Al2In2Sr (No. 44)
functional: PBE+SOC
density of states within about 0.2 eV of the Fermi level: 0.248 states/eV per atom

sodium disulfide (No. 221)
functional: GGA-PBEsol
density of states within about 0.2 eV of the Fermi level: 0.859 states/eV per atom
mean Fermi velocity: 5.186 10⁵ m/s
energy relative to the P63/mmc structure: 353.2 meV/atom

PdCoFe2 (No. 123), keeping the Fe2CoNi lattice
functional: DFT-LDA
density of states within about 0.2 eV of the Fermi level: 1.175 states/eV per atom
mean Fermi velocity: 3.053 10⁵ m/s
largest spin moment on one atom: 2.325 μB

TaSSe (No. 187), pressurized to 1 GPa
functional: r²SCAN
density of states within about 0.2 eV of the Fermi level: 0.750 states/eV per atom

CuTi (No. 166)
functional: GGA-PBE
density of states within about 0.2 eV of the Fermi level: 1.084 states/eV per atom
mean Fermi velocity: 3.448 10⁵ m/s

AlFeLa2O6 (No. 123)
functional: GGA-PBEsol
density of states within about 0.2 eV of the Fermi level: 0.256 states/eV per atom
spin polarisation near the Fermi level: -57.87 %

Al2Zr4CN (No. 164), uniaxially strained by -4.5% along [11-20]
functional: GGA-PBEsol
density of states within about 0.2 eV of the Fermi level: 0.374 states/eV per atom
energy relative to the unstrained cell: 26.69 meV/atom
uniaxial stress, positive in tension: -11.53 GPa

NiPdGe2 (No. 11), (010) in-plane biaxial strain of -1.5%
functional: GGA-PBEsol
density of states within about 0.2 eV of the Fermi level: 0.337 states/eV per atom
energy relative to the unstrained cell: 3.401 meV/atom
mean in-plane stress, positive in tension: -2.128 GPa